DFT results

BaAgSi6 (P4/mmm) by r2SCAN (remark: doubtful) → density of states within about 0.2 eV of the Fermi level 0.306 states/eV per atom